* La2AgN [Cmcm], (041) surface: r2SCAN specific surface energy 0.88 J m⁻²
* Ag2ZnSnS4 [Pc]: the study of doping limits (r²SCAN, against HSE06's band edges) n-type pinning energy below the CBM 0.19 eV, p-type doping limit above the VBM 0.22 eV, larger of the doping-limit offsets EC − E_lim(n) and E_lim(p) − EV 0.22 eV
* Sc4Se3S2 [C2/m]: r2SCAN crystal elongation from the Wulff construction 1.04, degree of flatness of the equilibrium particle shape 1.066, area fraction of the dominant facet family in the Wulff shape 62 %, weighted surface energy of the Wulff shape 0.51 J m⁻², energy of formation for a particle 5 nanometres in size -1.926 eV per atom, sphericity of the equilibrium crystal shape 0.83
* Cu5NaBr12 [P-1], (1-11)-oriented surface: r²SCAN+rVV10 specific surface energy 0.16 J m⁻²
* Zn3Au4Ca2 [Cmcm], (001)-oriented surface: r2SCAN (remark: on (001), next to Au) r2SCAN H2(g) dissociative chemisorption barrier 0.437 eV, dissociation barrier of adsorbed H2 (r2SCAN) 0.52 eV, r2SCAN transition-state energy for H2 dissociation 0.44 eV, H2 dissociated-state energy with the fragments next to each other (r2SCAN meta-GGA) -0.13 eV
* Heusler Ni2MnGe [Fm-3m], (110) surface: r2SCAN (remark: on (110), N next to Mn and Ni, H to Ni) NH3 dissociated-state energy with the fragments next to each other (r2SCAN meta-GGA) -1.13 eV
* BaTm2ZnO5 [Pnma]: r²SCAN for the defects, against the other code's G0W0 band edges p-type pinning energy E_pin(p) − E_VBM(G₀W₀) 0.93 eV, n-type doping limit below the G0W0 CBM 1.78 eV
* Sn2O3 [P2_1/c]: HSE06 computed minimum direct band gap 2.65 eV, computed energy gap including spin-orbit interaction 2.62 eV, volumetric mass density 6.18 g/cc, formation energy with respect to competing phases 10 meV/atom